DFT results

According to r²SCAN, a Ga atom (bonded to 5 O; 2.72 Å from the defect) at interstitial H (charge -1; as a hydroxyl; nearest metals Ga at 2.5 Å, Ga at 2.5 Å, Ga at 2.7 Å, Ga at 2.9 Å and Zn at 2.9 Å) in amorphous In-Ga-Zn-O (In:Ga:Zn = 1:4:1) (remark: not checked against measurements; a learned potential made the glass; metals trap two of the electrons, and in HSE06 such forms are almost never as stable as charge +1; includes a lasting rearrangement of the glass; without the cell's charged background, about 0.2 eV higher per unit of positive charge; with the core hole its sign may differ) has an initial-state chemical shift of the Ga 1s binding energy from its mean in the defect-free film of -0.64 eV and an initial-state ΔBE(Ga 1s) vs. the same atom without the defect of -0.18 eV.
According to r²SCAN, a Ga atom (bonded to 5 O; 3.55 Å from the defect) at an O vacancy (charge 0; the missing O was bonded to 1 In and 2 Ga; nearest metals Ga at 1.5 Å, Ga at 1.7 Å, In at 2.2 Å, Ga at 3.5 Å and Ga at 3.6 Å) in amorphous indium gallium oxide with an atomic In:Ga ratio of 1:5 (remark: not checked against measurements; a learned potential made the glass; with the core hole its sign may differ) has an initial-state chemical shift of the Ga 1s binding energy from its mean in the defect-free film of 0.04 eV and an initial-state ΔBE(Ga 1s) vs. the same atom without the defect of 0.07 eV.
According to r²SCAN, a Ga atom (bonded to 5 O; 2.96 Å from the defect) at interstitial H (charge -1; as a hydroxyl; nearest metals Ga at 2.4 Å, Ga at 2.6 Å, In at 2.7 Å, Ga at 2.9 Å and In at 2.9 Å) in amorphous indium gallium oxide with an atomic In:Ga ratio of 1:2 (remark: not checked against measurements; a learned potential made the glass; metals trap two of the electrons, and in HSE06 such forms are almost never as stable as charge +1; includes a lasting rearrangement of the glass; without the cell's charged background, about 0.2 eV higher per unit of positive charge; with the core hole its sign may differ) has an initial-state chemical shift of the Ga 1s binding energy from its mean in the defect-free film of 0.16 eV and an initial-state ΔBE(Ga 1s) vs. the same atom without the defect of 0.39 eV.
At the r²SCAN level, a Ga atom (bonded to 4 O; 1.78 Å from the defect) at an O vacancy (charge +2; the missing O was bonded to 1 In and 2 Ga; nearest metals Ga at 1.8 Å, Ga at 2.3 Å, In at 2.5 Å, In at 3.1 Å and In at 3.4 Å) in amorphous In-Ga oxide (In:Ga = 1:1) (remark: not checked against measurements; a learned potential made the glass; without the cell's charged background, about 0.2 eV higher per unit of positive charge; with the core hole its sign may differ) shows an initial-state chemical shift of the Ga 1s binding energy from its mean in the defect-free film of -0.03 eV and an initial-state ΔBE(Ga 1s) vs. the same atom without the defect of -0.15 eV.